DFT results

Task: estimate the r2SCAN meta-GGA result for hexagonal B8CdTa3 [P6/mmm, no. 191] (remark: doubtful).
Answer: density 10.19 g/cm3, c-axis length 14.82 angstrom and average nearest-neighbor distance at the 12-coordinate Cd site 3.026 angstrom